Computed values

V3B4 (space group Immm), at 6 GPa; r2SCAN; average DOS within approximately ±0.2 eV of the Fermi level: 0.374 states/eV per atom
HfZr4CN4 (space group R3m), +1.5% uniaxial deformation along [1-100], cell otherwise fixed; r2SCAN; average DOS within approximately ±0.2 eV of the Fermi level: 0.304 states/eV per atom; strain energy Es: 3.649 meV/atom; applied uniaxial stress (σ > 0 for tension): 6.657 GPa
sudovikovite (PtSe2), under uniaxial strain of -1% in the [11-20] direction; MN12-L; average DOS within approximately ±0.2 eV of the Fermi level: 0.047 states/eV per atom
Mn2Mo2Cr3Ru (space group Pmmm), under 6 GPa; PBEsol (remark: doubtful); average DOS within approximately ±0.2 eV of the Fermi level: 1.012 states/eV per atom; DOS spin polarization near EF: 21.94 %; largest local magnetic moment (spin contribution): 2.687 μ_B
AgSn2Se3 (space group Immm), (001) plane strained biaxially by -2%; PBEsol; average DOS within approximately ±0.2 eV of the Fermi level: 0.329 states/eV per atom; strain energy Es: 6.059 meV/atom; average in-plane stress (tensile positive): -2.049 GPa
Ru3Pt2NiAl2 (space group P4/mmm), +3.6% shear strain between [001] and [110]; r2SCAN; average DOS within approximately ±0.2 eV of the Fermi level: 0.921 states/eV per atom; strain energy Es: 9.401 meV/atom; shear stress component: 6.220 GPa
NiRuF6 (space group P312), under uniaxial strain of -1% in the [1-100] direction; AM05; average DOS within approximately ±0.2 eV of the Fermi level: 0.589 states/eV per atom; DOS spin polarization near EF: -99.60 %; largest local magnetic moment (spin contribution): 1.639 μ_B
Ti3Co2Au3 (space group P-62m), at 8 GPa; rMS-RPBEl; average DOS within approximately ±0.2 eV of the Fermi level: 0.682 states/eV per atom
W3Mo3Ni2 (space group P4mm), +4.5% shear, axes [001] and [110]; HSE12+SOC; average DOS within approximately ±0.2 eV of the Fermi level: 0.542 states/eV per atom
NiIn2AlO6 (space group R3); PBEsol+SOC; average DOS within approximately ±0.2 eV of the Fermi level: 0.391 states/eV per atom; largest local magnetic moment (spin contribution): 0.767 μ_B; highest atom-resolved orbital moment mL in absolute value: 0.053 μ_B
Zr2TaMn3 (space group P4/mmm), under uniaxial strain of +0.8% in the [001] direction; optPBE-vdW; average DOS within approximately ±0.2 eV of the Fermi level: 0.974 states/eV per atom; largest local magnetic moment (spin contribution): 0.668 μ_B
Lu2ScO2 (space group I4/mmm); HSEsol; average DOS within approximately ±0.2 eV of the Fermi level: 0.559 states/eV per atom
NbMoCo6 (space group P4/mmm); r2SCAN+rVV10; average DOS within approximately ±0.2 eV of the Fermi level: 0.864 states/eV per atom; DOS spin polarization near EF: -54.05 %; largest local magnetic moment (spin contribution): 1.606 μ_B
Sc2Pd3ZnSi4 (space group P-4m2), with the lattice vectors of Y2Pd3ZnSi4; HISS; average DOS within approximately ±0.2 eV of the Fermi level: 0.249 states/eV per atom
Ca5Cd (space group C2/m); r2SCAN+SOC; average DOS within approximately ±0.2 eV of the Fermi level: 0.977 states/eV per atom
Lu3PdNi2 (space group P4/mmm), +2% biaxial (100) strain at constant perpendicular cell length; r2SCAN+rVV10; average DOS within approximately ±0.2 eV of the Fermi level: 0.596 states/eV per atom; strain energy Es: 10.97 meV/atom; average in-plane stress (tensile positive): 4.692 GPa
NbC (space group P-6m2), under uniaxial strain of +1.6% in the [0001] direction; PBEsol; average DOS within approximately ±0.2 eV of the Fermi level: 0.810 states/eV per atom; average electron speed at the Fermi level: 3.724 10⁵ m/s; strain energy Es: 5.781 meV/atom; applied uniaxial stress (σ > 0 for tension): 10.18 GPa
In2Te (space group Cmcm); HLE17; average DOS within approximately ±0.2 eV of the Fermi level: 0.354 states/eV per atom
YScSe (space group P4/nmm), (001) plane strained biaxially by +1.6%; r2SCAN; average DOS within approximately ±0.2 eV of the Fermi level: 0.782 states/eV per atom; strain energy Es: 5.450 meV/atom; average in-plane stress (tensile positive): 2.495 GPa
Mg2ZnAl (space group P63/mmc); PBEsol (remark: doubtful); average DOS within approximately ±0.2 eV of the Fermi level: 0.333 states/eV per atom
TaTiCoIn (space group P4mm); PBEsol; average DOS within approximately ±0.2 eV of the Fermi level: 0.749 states/eV per atom; average electron speed at the Fermi level: 2.750 10⁵ m/s; DOS spin polarization near EF: -2.64 %; largest local magnetic moment (spin contribution): 0.590 μ_B; E_MAE (easy axis > 0): 0.016 meV/atom; magneto-crystalline anisotropy energy (MAE) per volume (positive values favour an easy axis): 0.164 MJ/m³
Nb5Pt (space group C2/m); OFR2; average DOS within approximately ±0.2 eV of the Fermi level: 0.798 states/eV per atom
Ag8Li (space group P-3m1), under uniaxial strain of -1.5% in the [0001] direction; r2SCAN; average DOS within approximately ±0.2 eV of the Fermi level: 0.264 states/eV per atom; strain energy Es: 1.554 meV/atom; applied uniaxial stress (σ > 0 for tension): -1.827 GPa
1T-TaS2 (space group P-3m1), under uniaxial strain of +2% in the [11-20] direction; r2SCAN+D3(BJ); average DOS within approximately ±0.2 eV of the Fermi level: 0.523 states/eV per atom; average electron speed at the Fermi level: 5.229 10⁵ m/s; strain energy Es: 3.556 meV/atom; applied uniaxial stress (σ > 0 for tension): 2.985 GPa